compound	space group	system	method	remark	result
wurtzite GaN	P63mc	Be on Ga's site next to Fe on Ga's site, charge 0, spin 3, about C1 symmetry, nucleus: Ga with 4 N at 1.93 to 1.95 Å, 4.5 Å from the atom with the most spin	HSE06	a state with opposed spins is lower; not HSE06's ground state	⁶⁹Ga quadrupole coupling constant 14.2 MHz; electric field gradient asymmetry parameter 0.21; ∫(ρ↑ − ρ↓) dV over the atom's Voronoi cell -0.005 electrons; local s-channel spin population (PAW-sphere projection) -0.005 electrons; N_p↑ − N_p↓ in the atom's PAW sphere -0.011 electrons; d-projected spin magnetization within the atom's PAW sphere 0.009 electrons
beta-Ga2O3	C2/m	Zn–Al complex (Zn_Ga–Al_Ga), charge 0, spin 1/2, on the Ga site with 4 O at a mean 1.84 Å and the Ga site with 6 O at a mean 2.00 Å, about C1 symmetry, nucleus: Ga with 6 O at 1.93 to 2.09 Å, 3.43 Å from the atom with the most spin	PBEsol on HSE06 geometries	-	⁶⁹Ga quadrupole coupling constant -13.1 MHz; ∫(ρ↑ − ρ↓) dV over the atom's Voronoi cell -0.002 electrons